Computed values

Compound, Symmetry, Functional, Result
YCu2S3, #12, r²SCAN, mean Bader basin volume (Y) 14.7 Å³; mean Bader basin volume (Cu) 12.6 Å³; mean Bader basin volume (S) 24.7 Å³
PdAu2Sn4, #166, r²SCAN, mean Bader basin volume (Pd) 19.9 Å³; mean Bader basin volume (Au) 24.6 Å³; mean Bader basin volume (Sn) 22.9 Å³
CaMgIn2, #62, r²SCAN, mean Bader basin volume (Ca) 16.1 Å³; mean Bader basin volume (Mg) 10.1 Å³; mean Bader basin volume (In) 38.9 Å³
Tl3ScPu2Se6, C2/m, r2SCAN+rVV10, mean Bader basin volume (Tl) 30.6 Å³; mean Bader basin volume (Sc) 11.2 Å³; mean Bader basin volume (Pu) 21.5 Å³; mean Bader basin volume (Se) 32.5 Å³
C4H12O10Sr, #2, r2SCAN+rVV10, mean Bader basin volume (Sr) 16.5 Å³; mean Bader basin volume (H) 2.5 Å³; mean Bader basin volume (C) 5.6 Å³; mean Bader basin volume (O) 17.1 Å³
KSrHgBi, #216, r2SCAN+rVV10, mean Bader basin volume (K) 20.3 Å³; mean Bader basin volume (Sr) 22.2 Å³; mean Bader basin volume (Hg) 38.4 Å³; mean Bader basin volume (Bi) 52.9 Å³
CsAg4Mn3Cl12, #155, r2SCAN+U+rVV10, mean Bader basin volume (Cs) 41.2 Å³; mean Bader basin volume (Ag) 23.9 Å³; mean Bader basin volume (Mn) 10.7 Å³; mean Bader basin volume (Cl) 29.3 Å³
CaAu6In, Pm-3, r²SCAN, mean Bader basin volume (Ca) 11.7 Å³; mean Bader basin volume (Au) 21.4 Å³; mean Bader basin volume (In) 16.2 Å³
PtBeSi, Pnma, r²SCAN, mean Bader basin volume (Pt) 25.1 Å³; mean Bader basin volume (Be) 2.1 Å³; mean Bader basin volume (Si) 12.5 Å³
AlPu3S6, #36, r²SCAN, mean Bader basin volume (Al) 5.3 Å³; mean Bader basin volume (Pu) 20.7 Å³; mean Bader basin volume (S) 29.1 Å³
LaMgRhIn3, #51, r²SCAN, mean Bader basin volume (La) 24.5 Å³; mean Bader basin volume (Mg) 6.6 Å³; mean Bader basin volume (Rh) 25.7 Å³; mean Bader basin volume (In) 26.7 Å³
BaAu3Sn, #107, r²SCAN, mean Bader basin volume (Ba) 26.6 Å³; mean Bader basin volume (Au) 26.4 Å³; mean Bader basin volume (Sn) 22.4 Å³
P3Te2O12, #148, r²SCAN, mean Bader basin volume (P) 2.9 Å³; mean Bader basin volume (Te) 12.7 Å³; mean Bader basin volume (O) 16.2 Å³
Ta3Ga2N, #213, r²SCAN, mean Bader basin volume (Ta) 14.8 Å³; mean Bader basin volume (Ga) 15.3 Å³; mean Bader basin volume (N) 9.9 Å³
Sc5HfN5, #12, r²SCAN, mean Bader basin volume (Sc) 10.3 Å³; mean Bader basin volume (Hf) 10.9 Å³; mean Bader basin volume (N) 14.0 Å³
SnSbF5, #9, r²SCAN, mean Bader basin volume (Sn) 23.9 Å³; mean Bader basin volume (Sb) 18.6 Å³; mean Bader basin volume (F) 15.3 Å³
C14H6Dy2K2O18, #2, r2SCAN+rVV10, mean Bader basin volume (K) 20.7 Å³; mean Bader basin volume (Dy) 12.8 Å³; mean Bader basin volume (H) 3.3 Å³; mean Bader basin volume (C) 6.6 Å³; mean Bader basin volume (O) 16.0 Å³
BaNi2S3, P41212, r²SCAN, mean Bader basin volume (Ba) 27.0 Å³; mean Bader basin volume (Ni) 13.7 Å³; mean Bader basin volume (S) 23.9 Å³
Sc3GaC, #221, r²SCAN, mean Bader basin volume (Sc) 11.8 Å³; mean Bader basin volume (Ga) 36.5 Å³; mean Bader basin volume (C) 17.4 Å³
TbBi2O4Br, #123, r²SCAN, mean Bader basin volume (Tb) 13.4 Å³; mean Bader basin volume (Bi) 20.2 Å³; mean Bader basin volume (O) 13.3 Å³; mean Bader basin volume (Br) 32.9 Å³
Er2Rh3Ge5, #15, r²SCAN, mean Bader basin volume (Er) 15.9 Å³; mean Bader basin volume (Rh) 19.1 Å³; mean Bader basin volume (Ge) 17.1 Å³
NiGe4, I4/mmm, r²SCAN, mean Bader basin volume (Ni) 12.2 Å³; mean Bader basin volume (Ge) 18.3 Å³
C31H32BrN3O3, #1, r2SCAN+rVV10, mean Bader basin volume (C) 9.5 Å³; mean Bader basin volume (H) 6.7 Å³; mean Bader basin volume (O) 15.2 Å³; mean Bader basin volume (N) 12.3 Å³; mean Bader basin volume (Br) 37.4 Å³
Pd2In2Bi, P4/mbm, r²SCAN, mean Bader basin volume (Pd) 19.9 Å³; mean Bader basin volume (In) 18.2 Å³; mean Bader basin volume (Bi) 25.7 Å³
C17H7BrMnNO4, #2, r2SCAN+rVV10, mean Bader basin volume (N) 11.8 Å³; mean Bader basin volume (H) 6.7 Å³; mean Bader basin volume (Mn) 8.0 Å³; mean Bader basin volume (C) 10.3 Å³; mean Bader basin volume (O) 19.6 Å³; mean Bader basin volume (Br) 34.7 Å³
Ba8RhPt2Sn, #65, r²SCAN, mean Bader basin volume (Ba) 41.7 Å³; mean Bader basin volume (Rh) 45.1 Å³; mean Bader basin volume (Pt) 51.0 Å³; mean Bader basin volume (Sn) 75.0 Å³
Pd3Pt7Cu2, #10, r²SCAN, mean Bader basin volume (Pd) 14.4 Å³; mean Bader basin volume (Pt) 16.2 Å³; mean Bader basin volume (Cu) 11.1 Å³
KPt3AlO8, #8, r²SCAN, mean Bader basin volume (K) 18.1 Å³; mean Bader basin volume (Pt) 12.5 Å³; mean Bader basin volume (Al) 3.4 Å³; mean Bader basin volume (O) 11.6 Å³
Zr6TaIr5, #65, r²SCAN, mean Bader basin volume (Zr) 13.0 Å³; mean Bader basin volume (Ta) 20.2 Å³; mean Bader basin volume (Ir) 23.6 Å³
Mg2VF6, #136, r2SCAN+U, mean Bader basin volume (Mg) 4.5 Å³; mean Bader basin volume (V) 10.4 Å³; mean Bader basin volume (F) 13.9 Å³
ScTi2Al2, #127, r²SCAN, mean Bader basin volume (Sc) 13.6 Å³; mean Bader basin volume (Ti) 15.3 Å³; mean Bader basin volume (Al) 23.6 Å³
PtCu5Zn4, #12, r²SCAN, mean Bader basin volume (Pt) 18.8 Å³; mean Bader basin volume (Cu) 12.2 Å³; mean Bader basin volume (Zn) 11.8 Å³